DFT results

Sn2ScNbO6 (P4/mmm) by PBE => volume 14 Å³ per atom
GeSi2O6 (#5), +2.4% [100] uniaxial strain by LDA => energy relative to the unstrained cell 1.371 meV/atom, uniaxial stress, positive in tension 1.533 GPa